Calculations on Ga5N3P2 (space group R-3m) with PET-OMAD-S (machine-learned potential) yield a single-crystal elastic constant C44 of 70.31 GPa, a ν_H of 0.335, an aggregate compressional wave velocity V_P of 5.925 km/s, a transverse sound velocity v_t of the polycrystalline aggregate of 2.953 km/s and a Θ_D (elastic) of 430.9 K.
With PET-OMAD-S (machine-learned potential), we obtain for Na2SrGeBr6 (space group R3) a single-crystal elastic constant C44 of 9.90 GPa, a ν_H of 0.347, an aggregate compressional wave velocity V_P of 2.928 km/s, a transverse sound velocity v_t of the polycrystalline aggregate of 1.418 km/s and a Θ_D (elastic) of 150.9 K.
Calculations on AgAlSnTe4 (space group I-4) with MACE-MPA-0 (machine-learned potential) yield a single-crystal elastic constant C44 of 18.56 GPa, a ν_H of 0.282, an aggregate compressional wave velocity V_P of 2.833 km/s, a transverse sound velocity v_t of the polycrystalline aggregate of 1.561 km/s and a Θ_D (elastic) of 158.7 K.
Calculations on TiPtCu (space group P4/nmm) with MACE-MPA-0 (machine-learned potential) yield a single-crystal elastic constant C44 of 70.41 GPa and a ν_H of 0.362.